DFT results

When Co-for-Rh substitution at the Σ5 (310)[001] symmetric tilt grain boundary in RhAl of CsCl type (replacing Rh at the most open boundary site, coverage of one solute atom per 0.84 nm²) is calculated with DFT (r2SCAN) (remark: not checked against measurements), the solute binding energy relative to a substitutional site in bulk RhAl, negative if bound is 0.34 eV. We ran DFT (r2SCAN) on P_Al at the RhAl(110)/α-quartz SiO2(0001) coincidence interface with O-terminated SiO2 (substituting at the Al site of greatest compression, areal density one solute per 1.25 nm², 10:6 cell matching, rotation angle 0°, SiO2 in-plane strains of 0.9% and -1.1%) (remark: not checked against measurements; an idealized interface, with no sites tried inside the SiO2; the partner has distorted; the solute relaxes over 1 Å off that site) and found that its solute binding energy relative to a substitutional site in bulk RhAl, negative if bound is -0.88 eV.